Calculated properties

- MnVF6 [P21/c]: DFT (r2SCAN) highest magnetic moment on any atom 3.61 μB, saturation magnetization 0.68 T, abs(P(EF)) 100 %, E(lowest non-FM order) − E(FM) 6 meV per magnetic atom